When Ag1 F8 Mn1 Na2 [Cmmm, no. 65] is calculated with r2SCAN+U, the electron mass (along c) is 5.6 m_e, the electron mass (along a) is 27 m_e and the electron mass (along b) is 30 m_e. We ran r2SCAN on Fe2 Ti3 V1 [P4/mmm, no. 123] (remark: metallic, and in good metals electrons carry most of the heat) and found that its bulk over shear modulus is 1.85, its longitudinal sound speed is 6.72 km/s, its transverse sound speed is 3.77 km/s, its mean sound speed is 4.19 km/s, its Debye temperature is 522 K and its minimum lattice thermal conductivity is 1.4 W/(m K). When Al3 Ni1 Pd1 Rh1 Zr3 [P$\bar{6}$, no. 174] is calculated with r2SCAN, the permittivity at 633 nm (ε1) is 5.9 and the permittivity at 633 nm (ε2) is 29. We ran r2SCAN on Y3Pd4Zn7 [C2/m] and found that its formation energy is -0.6 eV per atom. We ran r2SCAN on Eu1 O7 Ta1 Y2 [Cmcm, no. 63] and found that its electrons per atom (filled shells, Ta 5d) is 2.3, its band centre from the valence band top (filled shells, Ta 5d) is -4.34 eV, its electrons per atom (filled shells, O 2p) is 4.9 and its band centre from the valence band top (filled shells, O 2p) is -2.51 eV. When P2 Ra1 Th1 [R$\bar{3}$m, no. 166] is calculated with r2SCAN+rVV10, the electron effective mass is 0.30 electron masses. When Al2 Fe1 Hf1 [Pnma, no. 62] is calculated with r2SCAN, the states at the Fermi level is 0.42 per eV per atom. We ran r2SCAN on Co1 Pd6 Zn1 [P4/mmm, no. 123] and found that its unscreened plasma energy of free electrons is 5.64 eV, its least unscreened plasma energy over polarisations is 5.09 eV, its plasmonic quality −ε1/ε2 at 633 nm is 0.62, its sunlight absorbed by an opaque piece is 30 %, its daylight through a 10 nm film is 22 % and its width of hyperbolic range is 0.00 eV.